DFT results

Task: estimate the r²SCAN+rVV10 result for the (01-13) surface of AgSn2Te3 (space group P-3m1).
Answer: work function φ 4.80 eV

Q: What does r²SCAN+rVV10 give for a (0001)-oriented Zr2CSe MAX phase surface (space group P63/mmc)?
A: The work function φ is 5.08 eV.

Q: What does r2SCAN meta-GGA give for a (01-15)-oriented rhombohedral HfZr3N4 surface (space group R-3m)?
A: The work function φ is 2.84 eV.

Task: estimate the r2SCAN meta-GGA result for a (10-12)-oriented trigonal Ti2VC3 surface (space group P-3m1).
Answer: work function φ 4.16 eV

Task: estimate the r2SCAN meta-GGA result for a (115)-oriented monoclinic Pt6Si5 surface (space group P21/m).
Answer: work function φ 5.02 eV

Q: What does r²SCAN+rVV10 give for a (31-40)-oriented hexagonal KMo3Te3 surface (space group P63/m)?
A: The work function φ is 3.54 eV.

Q: What does r2SCAN meta-GGA give for the (111) surface of ScHf3O (space group Pm-3m)?
A: The work function φ is 4.13 eV.

Q: What does r2SCAN meta-GGA give for a (001)-oriented orthorhombic GdAl4 surface (space group Imma)?
A: The work function φ is 3.99 eV.

Task: estimate the r2SCAN meta-GGA result for a (001)-oriented tetragonal YPdSb surface (space group P4/nmm).
Answer: work function φ 2.98 eV

Q: What does r2SCAN meta-GGA give for a (100)-oriented monoclinic Fe7Ga3 surface (space group C2/m)?
A: The work function φ is 4.10 eV.

Task: estimate the r2SCAN meta-GGA result for a (10-17)-oriented rhombohedral Ta2V2C3 surface (space group R-3m).
Answer: work function φ 3.91 eV

Task: estimate the RPBE result for a (01-11)-oriented trigonal NiAuIn2 surface (space group P-3m1) (no spin).
Answer: work function φ 4.13 eV

Task: estimate the r²SCAN+rVV10 result for a (012)-oriented orthorhombic Ba2Ga3Ge surface (space group Fmmm).
Answer: work function φ 3.14 eV

Q: What does r2SCAN meta-GGA give for a (113)-oriented tetragonal MgHf2Ni9 surface (space group P4/mmm)?
A: The work function φ is 4.50 eV.

Q: What does r2SCAN meta-GGA give for a (100)-oriented orthorhombic lead dioxide surface (space group Pnma)?
A: The work function φ is 7.15 eV.

Task: estimate the r2SCAN meta-GGA result for a (001)-oriented orthorhombic HfVIr surface (space group Imma).
Answer: work function φ 3.87 eV

Task: estimate the DFT (PBEsol) result for a (110)-oriented orthorhombic ThFe2SiC surface (space group Cmcm) (no spin).
Answer: work function φ 2.92 eV

Q: What does r2SCAN meta-GGA give for a (20-21)-oriented hexagonal Sc3Sn surface (space group P63/mmc)?
A: The work function φ is 3.52 eV.

Task: estimate the r2SCAN meta-GGA result for a (0001)-oriented hexagonal Ti3C2Sb surface (space group P63/mmc).
Answer: work function φ 5.22 eV

Task: estimate the DFT (PBEsol) result for a (10-11)-oriented C14 Laves phase ZrTc2 surface.
Answer: work function φ 3.63 eV

Task: estimate the r2SCAN meta-GGA result for the (11-20) surface of Zr5BBi3 (space group P63/mcm).
Answer: work function φ 4.10 eV

Task: estimate the r2SCAN meta-GGA result for a (010)-oriented orthorhombic HfAsTe surface (space group Immm).
Answer: work function φ 4.93 eV

Q: What does r2SCAN meta-GGA give for a (001)-oriented tetragonal Ti4O5 surface (space group I4/m)?
A: The work function φ is 2.04 eV.

Q: What does r2SCAN meta-GGA give for the (021) surface of CaAu2Si (space group Cmcm)?
A: The work function φ is 3.32 eV.

Q: What does r2SCAN meta-GGA give for a (11-23)-oriented rhombohedral Zr2Ti3Os surface (space group R-3m)?
A: The work function φ is 3.64 eV.

Q: What does r2SCAN meta-GGA give for a (001)-oriented orthorhombic PrNiSn2 surface (space group Cmcm) (no spin)?
A: The work function φ is 4.07 eV.

Task: estimate the r2SCAN meta-GGA result for a (10-10)-oriented hexagonal Th5NiBi3 surface (space group P63/mcm) (no spin).
Answer: work function φ 3.65 eV

Task: estimate the r2SCAN meta-GGA result for a (10-13)-oriented hexagonal MoIr3 surface (space group P63/mmc).
Answer: work function φ 4.89 eV

Task: estimate the r2SCAN meta-GGA result for a (31-1)-oriented monoclinic La2C2Se surface (space group C2/c).
Answer: work function φ 2.61 eV

Q: What does r²SCAN+rVV10 give for a (010)-oriented orthorhombic BaCaCu surface (space group Cmcm)?
A: The work function φ is 2.44 eV.

Q: What does r2SCAN meta-GGA give for the (10-12) surface of V2CAs (space group P63/mmc)?
A: The work function φ is 3.74 eV.

Q: What does DFT (PBEsol) give for a (001)-oriented orthorhombic ZrWSi surface (space group Pnma)?
A: The work function φ is 4.21 eV.